{"compound": "product complex of the gas-phase ligand exchange Mo((CH3)3CN)2Cl2 + AlH3 → MoH((CH3)3CN)2Cl + AlH2Cl", "system": "singlet", "method": "r2SCAN-D4//ωB97X-D3(BJ)", "remark": "not checked against measurements", "H_rel (298 K, separated reactants as zero) [kJ/mol]": -183.1}
{"compound": "reaction Al(EtCp)(CH3)2* → Al(EtCp)(CH3)* + CH3* on Al-terminated RuAl(100)", "method": "RPBE//rev-vdW-DF2", "remark": "an adsorbate's ring lies on the surface, and has nearly left its metal", "activation energy (E_a) relative to the adsorbed reactant state [eV]": 0.80}
{"compound": "4H-silicon carbide", "system": "B replacing Si complexed with F replacing C, 4H polytype, charge +1, spin 1/2, on the hexagonal site of Si and the quasi-cubic site of C, about C1 symmetry, nucleus: Si with 1 F at 1.83 Å and 3 C at 1.83 to 1.85 Å, 3.47 Å from the atom with the most spin", "method": "PBEsol on HSE06 geometries", "remark": "this charge is never the stable one", "Voronoi spin population of the atom [electrons]": 0.042}
{"compound": "gallium(III) nitride (GaN)", "system": "F replacing N complexed with Fe replacing Ga, charge +2, spin 5/2, about Cs symmetry, nucleus: N with 1 Fe at 1.92 Å and 3 Ga at 1.95 to 1.97 Å, 1.92 Å from the atom with the most spin", "method": "r2SCAN on HSE06 geometries", "remark": "in a test radical the isotropic part was over 25% off the all-electron value", "isotropic part of the nitrogen-14 hyperfine tensor [MHz]": 5.98, "¹⁴N dipolar HFCC A_dip (A∥ = A_iso + 2A_dip) [MHz]": 0.93}
{"compound": "a-InGaZnO (In:Ga:Zn = 4:1:1)", "system": "In atom (bonded to 6 O; 3.32 Å from the defect) at interstitial H (charge -1; as H on metal; nearest metals In at 1.8 Å, Zn at 2.0 Å, In at 2.6 Å, Ga at 3.0 Å and Ga at 3.2 Å)", "method": "HSE06 on r2SCAN geometries", "remark": "such values missed their lab check, which had only other elements; a learned potential made the glass; usually not the lowest form at this charge", "C_Q (e²qQ/h) of ¹¹⁵In [MHz]": -111}
{"compound": "amorphous indium zinc oxide with an atomic In:Zn ratio of 5:1", "system": "O atom (bonded to 4 In; to 3 In without the defect; 3.19 Å from the defect) at an O vacancy holding two H (charge 0; as two H on metals; the missing O was bonded to 3 In; nearest metals In at 1.8 Å, In at 2.3 Å, In at 2.4 Å, In at 3.1 Å and In at 3.3 Å)", "method": "r2SCAN", "remark": "such values missed their lab check; a learned potential made the glass", "¹⁷O quadrupolar coupling constant C_Q [MHz]": 2.60, "quadrupole asymmetry parameter η": 0.71}
{"compound": "amorphous indium gallium oxide with an atomic In:Ga ratio of 1:5", "system": "Ga atom (bonded to 5 O at 1.91 to 2.17 Å), defect-free, quenched sample 8", "method": "r2SCAN with semicore states", "remark": "such values missed their lab check; a learned potential made the glass", "⁷¹Ga C_Q [MHz]": 17.9}
{"compound": "hydroxylated α-Al2O3(0001), with 15.3 bridging OH per nm²", "system": "reaction O-H* + Zr(OMe)4 → O-Zr(OMe)3* + MeOH (first ligand exchange), 1.37 nm² cell", "method": "r2SCAN+rVV10", "remark": "so low a frequency is only rough", "saddle-point imaginary-mode frequency (lower bound) [cm⁻¹]": 112}